Calculated properties

crystal & system & theory & remark & result \\
\hline
H-covered Ge(001)-2×1 & reaction SnH4(g) + H* → SnH3* + H2(g) (exchange with a surface group; the two bonds swap partners) at a surface Ge atom, 2.56 nm² cell & RPBE//r2SCAN+rVV10 & not checked against measurements & E$_a$ (relative to the adsorbed state) 1.50 eV; saddle-point energy relative to the separated reactants 1.71 eV; E$_b$,rev referenced to the adsorbed products 2.14 eV; overall kinetic barrier for reaction and desorption (largest cumulative climb between any state and a later one) 1.71 eV \\
1 ML H on diamond(111), i.e. one H atom per top-layer C atom & etch step (*C)3CH + H2O(g) → (*C)2CH(OH) + *CH (H2O breaking the C-C back bond), in-plane cell area of 0.88 nm² & r2SCAN+rVV10 & this method missed its lab check on barriers & forward barrier from the adsorbed state 6.37 eV; relative TS energy (separated reactants = 0) 6.24 eV; reverse barrier 0.86 eV; effective activation energy E$_a$,eff (greatest rise from any state to any later state) 6.37 eV \\
clean (100) surface of MgO & ligand transfer O* + TiF4 → O-TiF3* + F*, which hands F to a top Mg atom (originally bonded to 5 O), cell area 1.41 nm² & HSE06-D3(BJ)//r2SCAN+rVV10 & not checked against measurements; a higher saddle may lie on the way; the saddle may be that of another motion & activation energy E$_a$, referenced to the adsorbed state 2.34 eV; transition-state energy vs. reactants at infinite separation -0.23 eV; reverse barrier 0.00 eV \\
amorphous Si$_3$N$_4$ with 4.3 × 10¹⁴ F/cm² and 4.3 × 10¹⁴ NH/cm² & etch step (*N)SiF3 + HF(g) + H2O(g) → *NH + H2O(g) + SiF4(g) (HF breaking the last Si-N back bond, with H2O as the proton's relay; once the site has reacted with 2 HF), four-coordinate Si site, Si-F = 1.57/1.57/1.58 Å and Si-N = 1.68 Å in the initial state, 1.68 Å bond dissociates, 1.16 nm² periodic cell & r2SCAN+rVV10 & this method missed its lab check on barriers; a higher saddle may lie on the way; its edge-sharing tetrahedra may be unusually reactive; one patch of a glass that a learned potential made; one site of one small amorphous model; the reference surface relaxed to a lower form; the surface is metastable, as it has a lower form & forward barrier from the adsorbed state 1.02 eV; relative TS energy (separated reactants = 0) -0.18 eV; reverse activation barrier with respect to the adsorbed final state 1.55 eV; overall barrier height (greatest energy of any state above any preceding one, desorption steps included) 1.31 eV \\
H/GaN(000-1) & reaction Zn(C2H5)2(g) + H* → ZnC2H5* + C2H6(g) (exchange with a surface group; the molecule's C atom bonds to the surface group's H atom, and the rest of the molecule stays on the surface) at a surface N atom, fractional H surface coverage 0.75, slab supercell with 1.05 nm² surface area per side & r2SCAN+rVV10 & not checked against measurements & E$_a$ (relative to the adsorbed state) 1.08 eV; saddle-point energy relative to the separated reactants -0.16 eV; E$_b$,rev referenced to the adsorbed products 1.05 eV; overall kinetic barrier for reaction and desorption (largest cumulative climb between any state and a later one) 1.08 eV \\
amorphous HfO$_2$ with 6.7 OH groups per square nanometer & reaction O-Hf(C5H5)(NMe2)2* + H2O → O-Hf(C5H5)(NMe2)(OH)* + HNMe2 (co-reactant's ligand exchange; following O-H* + HfCp(NMe2)3 → O-Hf(C5H5)(NMe2)2* + HNMe2; the grafted Hf is bonded to one O and one OH of the surface), surface supercell of 1.19 nm² & r2SCAN+rVV10 & this method missed its lab check on barriers; a higher saddle may lie on the way; one patch of a glass that a learned potential made; the barrier may be largely the molecule's release from another site & E$_a$ (relative to the adsorbed state) 0.72 eV; saddle-point energy relative to the separated reactants -0.17 eV; E$_b$,rev referenced to the adsorbed products 1.50 eV \\
bare GaAs(110) slab & etch step *GaCl + Cl2(g) → *GaCl-Cl + Cl (on 1 As), where Cl is shared with Ga (Cl2 splitting its Cl-Cl bond; once the site has reacted with 1 Cl2), in-plane cell area of 1.35 nm² & rev-vdW-DF2//r2SCAN+rVV10 & not checked against measurements; a barrierless path may exist; a higher saddle may lie on the way; a lower path may exist; the molecule first splits at other atoms; the saddle covers only a later part of the step & reaction barrier relative to the initial structure of the pathway 0.59 eV; relative TS energy (separated reactants = 0) -1.93 eV \\
α-cristobalite SiO$_2$(101) surface with 4.9 single silanol groups/nm² & reaction Si-O-H* + SiH(NMe2)3 → Si-O-SiH(NMe2)2* + HNMe2 (next cycle's ligand exchange; following O-H* + SiCl4 → O-SiCl3* + HCl and then O-SiCl3* + H2O → O-SiCl2(OH)* + HCl and then O-SiCl2(OH)* + H2O → O-SiCl(OH)2* + HCl and then O-SiCl(OH)2* + H2O → O-Si(OH)3* + HCl; the grafted Si is bonded to one O of the surface), simulation cell of area 1.63 nm² & r2SCAN+rVV10 & this method missed its lab check on barriers & forward barrier from the adsorbed state 0.72 eV; relative energy of the TS (separated reactants = 0) -0.48 eV; reverse activation barrier E$_a$,r with respect to the adsorbed products 0.77 eV; overall kinetic barrier (largest E$_{later}$ − E$_{earlier}$ over all pairs of states, counting desorption) 0.72 eV \\